{"formula": "an O vacancy with added N near the interface of amorphous HfO2 on amorphous In2O3", "case": "6.5 Å into the amorphous In2O3 from interface 1", "xc": "TASK", "remark": "one site in one model; shallow levels aren't counted; the defect moves or rebonds away from this site; includes a wider rearrangement of the stack; a more oxidized form may be more stable; its depth differs with its charge", "stable charge state at the VBM of amorphous In₂O₃ [e]": 5, "stable defect charge for the Fermi level at the bottom of the conduction band of amorphous In₂O₃ [e]": 4}